According to mBEEF, a neutral vacant Al site (site 1 of 6) in Al$_{6}$N$_{4}$PSb (space group Cm) (24-atom cell) has a density of states within about 0.4 eV of the Fermi level of 0.052 states/eV per atom. According to DFT-HSE06, a Zn-on-Sn substitution in Au$_{3}$In$_{4}$Sn$_{2}$ (space group P$\bar{3}$m1) (1 in 8) has a density of states within about 0.4 eV of the Fermi level of 0.295 states/eV per atom.